At the BLYP level, rhombohedral GaCa2IO6 (R3, rhombohedral) (remark: doubtful: it includes the strain energy of another functional's geometry) shows a formation energy of -1.80 eV/atom.